Crystal & Case & Functional & Remark & s-electron gain inside the atomic sphere vs. the same atom with no defect \\
\hline
amorphous Ga-Zn mixed oxide with a molar Ga-to-Zn ratio of 5:1 & Zn atom (with a share of the trapped electrons; neighbours O at 1.95, 2.05 and 2.06 Å; nearest metal Ga at 2.46 Å; 4.11 Å from the defect) at interstitial H (charge -1; as a hydroxyl; nearest metals Ga at 2.4 Å, Ga at 2.5 Å, Zn at 2.8 Å, Ga at 2.9 Å and Ga at 3.0 Å) & r²SCAN & a learned potential made the glass; metals trap two of the electrons; includes a lasting rearrangement of the glass & 0.07 \\